Simulation summary

crystal & space group & method & remark & BaMg$_2$Bi$_2$–CaMg$_2$Bi$_2$ mixing energy (I4/mmm endmembers as reference) [meV per atom] \\
\hline
ordered Ba$_{0.5}$Ca$_{0.5}$Mg$_2$Bi$_2$ & Cmmm & revTPSS & doubtful: it includes the strain energy of another functional's geometry & 3.876 \\